Simulation summary

| Formula | Symmetry | Theory | Result |
|---|---|---|---|
| Si5 Sn1 | P3m1, #156 | r²SCAN | lowest optical-branch frequency at the BZ center (negative for an imaginary mode) 71.61 1/cm |
| Cd3 Se2 Te2 Zn1 | P3m1, #156 | PBEsol | C44 11.26 GPa; ν (Hill average) 0.375; v_L (polycrystal) 3.393 km s⁻¹; polycrystalline transverse sound velocity 1.518 km s⁻¹; Debye temperature from elastic constants 164.2 K |